LiPd(0001) [P-6m2]/cobalt monogermanide (100) [C2/m] interface
functional: r2SCAN+rVV10
work of separation: 2.76 J/m^2
minimum distance across the interface d_min: 2.47 Å
contact potential V_c: 0.53 eV

carbon(100) [Fd-3m]/titanium aluminide (110) [P4/mmm] interface, which rearranged
functional: r2SCAN+rVV10
remark: an idealized interface; this method failed its lab check
inverse interfacial capacitance density including ionic relaxation: -2.2 m²/F
relaxed-ion equivalent oxide thickness change ΔEOT: -0.7 Å

vanadium(110) bonded to polar orthorhombic hafnia-structured zirconia(110)
functional: r2SCAN+rVV10 with HSE06 band edges
barrier height Φ_Bn: 1.14 eV

Co2FeGa(100) [Fm-3m]/magnesium indium sulfide (100) [Fd-3m] interface
functional: r2SCAN+rVV10 with HSE06 band edges
remark: this method failed a lab check: a barrier's change between two metals on one substrate
barrier height Φ_Bn: 0.32 eV
barrier height Φ_Bp: 2.41 eV

chrome carbide (101) [Pnma]/LaAsTe(101) [Pnma] interface
functional: r2SCAN+rVV10
minimum distance across the interface d_min: 2.38 Å
interface dipole potential step ΔV: 0.60 eV

Ga0.4375Al0.5625Sb–In0.4375Al0.5625P0.4375Sb0.5625 heterointerface, (001) orientation, at the in-plane lattice constant of GaSb
functional: HSE06 with spin–orbit coupling
CBO (In0.4375Al0.5625P0.4375Sb0.5625 relative to Ga0.4375Al0.5625Sb): -0.225 eV
VBO (Ga0.4375Al0.5625Sb relative to In0.4375Al0.5625P0.4375Sb0.5625): 0.308 eV
computed E_g(Ga0.4375Al0.5625Sb): 1.232 eV
computed E_g(In0.4375Al0.5625P0.4375Sb0.5625): 1.315 eV

Ge substituting for Si at the Si(001)/SiO2 interface (dimer-containing model), incorporated dose: 1.69x10^14 at/cm2
functional: DFT (r2SCAN)
remark: an idealized interface; this method failed its lab check
energy change on moving the impurity from bulk silicon to the interface: -0.07 eV
dopant-induced potential step at the SiO2/Si interface (positive when SiO2 bands rise relative to Si): -0.04 eV

film of VPd2 on In2AsP(110)
functional: r2SCAN with HSE06 band edges
remark: this method failed its lab check
barrier height Φ_Bn: -0.04 eV
barrier height Φ_Bp: 0.79 eV

film of BaSi6 on silicon(100), with B segregation
functional: DFT (r2SCAN)
specific interfacial energy: 0.48 J/m^2

gold(100) [Fm-3m]/ScRh3(100) [Pm-3m] interface
functional: r2SCAN+rVV10
work of separation: 3.67 J/m^2
minimum distance across the interface d_min: 2.73 Å
contact potential V_c: 0.67 eV

lanthanum monoselenide (100) [Fm-3m]/Co2MnSn(100) [Fm-3m] interface
functional: r2SCAN+rVV10
work of separation: 2.16 J/m^2
minimum distance across the interface d_min: 2.15 Å
contact potential V_c: -1.90 eV

copper indium diselenide (101) [I-42d] on top of tungsten diselenide (0001) [P6_3/mmc]
functional: r2SCAN+rVV10 with HSE06 band edges
VBO (CuInSe2 relative to WSe2): -0.49 eV
CBO (CuInSe2 relative to WSe2): -1.17 eV

film of ruthenium dioxide on InGaAs2(001)
functional: r2SCAN with HSE06 band edges
remark: this method failed a lab check: a barrier's change between two contacts on one III–V crystal; this method failed a lab check: a barrier's change between two nitrides or other such compounds on Si or Ge
barrier height Φ_Bn: 0.20 eV
barrier height Φ_Bp: 0.32 eV

largely disordered LuZr deposited on a-HfO2, with 7 O/nm² at the interface
functional: DFT (r2SCAN)
remark: a learned potential made the glass
work function of the metal surface exposed by separating the interface: 3.331 eV

P63mc AlN(11-20) on Pnma LaCrO3(110)
functional: r2SCAN+rVV10 with HSE06 band edges
VBO (AlN relative to LaCrO3): 0.50 eV
CBO (AlN relative to LaCrO3): 1.74 eV

titanium diboride (10-11) [P6/mmm]/antimony selenide (100) [Pnma] interface
functional: r2SCAN+rVV10
minimum distance across the interface d_min: 2.01 Å
interface dipole potential step ΔV: 0.00 eV